According to Boltzmann equation in r2SCAN, with Ge's mass set to 28, GeMoO4 (I41md) (temperature: 300, mass of: Ge, mass: 28.0) has a mean relative phonon linewidth at 300 K (BTE, r2SCAN, one element's mass changed) of 0.96 %, a wave-like tunneling fraction of the lattice thermal conductivity at 300 K from the Boltzmann transport equation in r2SCAN with the mass of one element altered of 1.87 %, a four-phonon scattering fraction for heat-carrying modes at 300 K from the Boltzmann transport equation with r2SCAN and an altered atomic mass for one element of 2.0 % and a mean free path Λ_50 at which the normalized cumulative κ_lat reaches 0.5 (r²SCAN BTE, one element's mass modified, T = 300 K) of 62.6 nm.

According to Boltzmann equation in r2SCAN+rVV10, with Sc's mass set to 127.6, Sc₄GeTe₄ (C2/m) (temperature: 300, mass of: Sc, mass: 127.6) has a mean relative phonon linewidth at 300 K (BTE, r2SCAN, one element's mass changed) of 0.82 %, a wave-like tunneling fraction of the lattice thermal conductivity at 300 K from the Boltzmann transport equation in r2SCAN with the mass of one element altered of 2.19 %, a four-phonon scattering fraction for heat-carrying modes at 300 K from the Boltzmann transport equation with r2SCAN and an altered atomic mass for one element of 5.8 % and a mean free path Λ_50 at which the normalized cumulative κ_lat reaches 0.5 (r²SCAN BTE, one element's mass modified, T = 300 K) of 43.1 nm.

At the Boltzmann equation in r2SCAN, with F's mass set to 79.9 level, fluorite EuF₂ (temperature: 300, mass of: F, mass: 79.9) shows a mean relative phonon linewidth at 300 K (BTE, r2SCAN, one element's mass changed) of 2.07 %, a wave-like tunneling fraction of the lattice thermal conductivity at 300 K from the Boltzmann transport equation in r2SCAN with the mass of one element altered of 3.09 %, a four-phonon scattering fraction for heat-carrying modes at 300 K from the Boltzmann transport equation with r2SCAN and an altered atomic mass for one element of 19.3 % and a mean free path Λ_50 at which the normalized cumulative κ_lat reaches 0.5 (r²SCAN BTE, one element's mass modified, T = 300 K) of 12.5 nm.

According to Boltzmann equation in r2SCAN+rVV10, with Hg's mass set to 112.4, Hg2CdTe3 (Imm2) (temperature: 300, mass of: Hg, mass: 112.4) has a mean relative phonon linewidth at 300 K (BTE, r2SCAN, one element's mass changed) of 8.12 %.